DFT results

Q: What does DFT (r2SCAN) give for YNiSb (space group P6₃mc, hexagonal)?
A: The electrons per atom (filled shells, Y 4d) is 2.3, the band centre from the Fermi level (filled shells, Y 4d) is -3.05 eV, the electrons per atom (filled shells, Ni 3d) is 9.0, the band centre from the Fermi level (filled shells, Ni 3d) is -2.00 eV, the electrons per atom (filled shells, Sb 5s) is 1.5 and the band centre from the Fermi level (filled shells, Sb 5s) is -10.50 eV.

Task: estimate the DFT (r2SCAN) result for ordered SnAs₀.₅P₀.₅ (space group R3̄m, rhombohedral).
Answer: field gradient's asymmetry (P) 0.00